First-principles data

compound & space group & case & functional & remark & result \\
\hline
β-silicon nitride & - & neutral N vacancy defect (site 1 of 2), 42-atom cell & AM05 & - & net spin moment of the cell 1 μB; largest spin moment on one atom 0.049 μB \\
Hf2TiS3Se3 & P3m1 & Cl substituting for S (site 3 of 3), 1 in 12 & DFT-PBEsol & doubtful & net spin moment of the cell 0.000 μB; largest spin moment on one atom 0.000 μB \\
Ge$_{2}$N$_{4}$Si & P2$_{1}$/m, monoclinic & substitutional C on the N site (site 3 of 4), 1 in 16 & DFT-PBE & - & net spin moment of the cell 1 μB; largest spin moment on one atom 0.403 μB \\
BiS$_{2}$Sb$_{3}$Te$_{4}$ & Cm, monoclinic & substitutional Mg on the Sb site (site 3 of 3), 1 in 9 & vdW-DF-cx & doubtful & net spin moment of the cell 0.000 μB; largest spin moment on one atom 0.000 μB \\
Na3As-type lithium phosphide & - & substitutional Zn on the Li site (9-fold site), under +2% of biaxial strain in the (0001) plane, 1 in 54 & PBE+D3(BJ) & doubtful & net spin moment of the cell 0.229 μB; largest spin moment on one atom 0.018 μB \\
Na2NiTiO4 & P2/m & neutral Na vacancy (site 1 of 2), 32-atom cell & DFT-PBE & - & net spin moment of the cell 7 μB \\
AlGa$_{5}$P$_{3}$Sb$_{3}$ & P3m1, trigonal & neutral Ga vacancy defect (site 4 of 5), 36-atom cell & DFT-HSE06 & - & net spin moment of the cell 1 μB; largest spin moment on one atom 0.265 μB \\
Mg$_{2}$O$_{3}$Zn & P$\bar{3}$m1, trigonal & substitutional Ga on the Zn site, 1 in 4 & DFT-PBE & doubtful & net spin moment of the cell 0.098 μB; largest spin moment on one atom 0.026 μB \\